Simulation summary

aluminum cluster (n = 6) on a bare TaC(100) substrate, most stable configuration found, no reaction with the surface
functional: DFT-PBEsol
remark: the same calculation in r2SCAN+rVV10 missed its lab check; a larger cell may hold a lower, longer shape
energy required to detach a single atom from the cluster onto the bare surface as an isolated adatom: 0.55 eV

Re–Os pair (neutral atoms, isolated), lowest electronic state found, relative to the separated-atom limit
functional: scalar-relativistic CCSD(T)
remark: not checked against measurements; lacks spin-orbit coupling, which matters here
interaction energy ΔE_int at 1.1 Å: 172.7 eV
interaction energy ΔE_int at 1.2 Å: 103.6 eV
interaction energy ΔE_int at 1.3 Å: 60.97 eV
interaction energy ΔE_int at 1.4 Å: 34.66 eV
interaction energy ΔE_int at 1.5 Å: 18.55 eV
interaction energy ΔE_int at 1.6 Å: 8.810 eV